MgGaNiRu in Pmmm / HSE06 / aggregate shear-wave velocity V_S: 3.383 km/s / elastic Debye temperature θ_D: 472.4 K
LiCa2NS in P4/mmm / PBEsol (remark: doubtful) / hole effective mass m_h* harmonically averaged over directions: 0.439 m0
Zn3Be2S4Se in I-4m2 / PBEsol / hole effective mass m_h* harmonically averaged over directions: 0.412 m0 / Hill shear modulus: 42.38 GPa / E_Hill: 108.5 GPa / C11: 146.1 GPa / C12: 34.33 GPa
AuIn2AlO6 in P-1 / HSE06 (remark: without LO-TO splitting) / ω_max(Γ): 723 cm⁻¹
MgRuCoSi in F-43m / r2SCAN / average DOS within approximately ±0.2 eV of the Fermi level: 0.389 states/eV per atom / average v_F: 5.952 10⁵ m/s / free-carrier plasma energy averaged over all directions: 5.789 eV / direction-averaged resistivity scaling figure of merit (ρ_0λ): 10.36 10⁻¹⁶ Ω m²
InAl3P2As2 in Cmm2 / evGW@r2SCAN / theoretical band gap E_g: 2.06 eV
PbBaF2Br2 in P4mm / LDA (remark: doubtful: it includes the strain energy of another functional's geometry) / formation enthalpy: -2.64 eV per atom
Cr3Si-type V3Ge / HSE12s (remark: without LO-TO splitting) / ω_max(Γ): 348 cm⁻¹
tetragonal WO3 in P4/nmm, strained +1.5% in shear between [001] and [110] / vdW-DF3-opt1 / energy relative to the unstrained structure: 0.585 meV/atom / shear stress τ: 0.880 GPa
AuCuBeSiSe4 in I-4 / LDA (remark: doubtful: it includes the strain energy of another functional's geometry) / alloy formation enthalpy from the I-42m parent compounds BeCu2SiSe4 and BeAu2SiSe4: 7.086 meV/atom
Fe2Ni in Fd-3m / PET-OMat-S (machine-learned potential) / formation enthalpy: 0.18 eV per atom
Al2Pt3Ca in P6/mmm / PET-OMat-S (machine-learned potential) / C44: 62.54 GPa / Poisson's ratio (Voigt–Reuss–Hill average): 0.265 / polycrystalline longitudinal sound velocity: 4.634 km/s / aggregate shear-wave velocity V_S: 2.621 km/s / elastic Debye temperature θ_D: 331.2 K
VRhCoZn in I-4m2, at 20 GPa / PBEsol / theoretical band gap E_g: 0.00 eV
Al3InAsSb3 in R3m, lattice fixed to that of InAl3PSb3 / PET-OMat-S (machine-learned potential) (remark: without LO-TO splitting) / ω_max(Γ): 330 cm⁻¹
HgCd2MgSSe3 in Pm / PET-OMAD-S (machine-learned potential) / minimum optical phonon frequency ω_min at the Γ point (imaginary modes negative): 23.60 cm⁻¹
ZrZnInAl in Pmmm / r2SCAN+SOC / theoretical band gap E_g: 0.00 eV
Cd3BeS2Se2 in R3m / optB86b-vdW / theoretical minimum direct band gap: 0.766 eV
MgCd2Hg3Te6 in P3m1 / PBEsol / Hill shear modulus: 13.23 GPa / E_Hill: 35.78 GPa / C11: 62.85 GPa / C12: 32.29 GPa / C13: 27.41 GPa / C33: 64.30 GPa
Al6VHf in P4/mmm / r2SCAN-L / formation enthalpy: -0.35 eV per atom
SrZn2GaSi in I4mm, +0.8% uniaxial strain along [100] / HSE06 / minimum optical phonon frequency ω_min at the Γ point (imaginary modes negative): 85.64 cm⁻¹
Ni2Co5Mn in I4/mmm / MACE-MPA-0 (machine-learned potential) / minimum optical phonon frequency ω_min at the Γ point (imaginary modes negative): 98.39 cm⁻¹
PbSnAu2Ag2O4 in C2, +1% isotropic strain within the (001) plane / DD-r2SCANH / theoretical minimum direct band gap: 2.067 eV
Ta3ZnB8 in P6/mmm / HSE06 (remark: doubtful: it includes the strain energy of another functional's geometry) / formation enthalpy: -0.48 eV per atom
Cu2GeTe3 in Imm2, -2% biaxial strain in the (010) plane / r2SCAN / minimum optical phonon frequency ω_min at the Γ point (imaginary modes negative): 45.76 cm⁻¹